DFT results

With HSE06@PBE, we obtain for CdB$_2$I$_8$ in P-3m1 (cell parameters taken from MgB$_2$I$_8$) a theoretical VBM–CBM gap of 1.27 eV.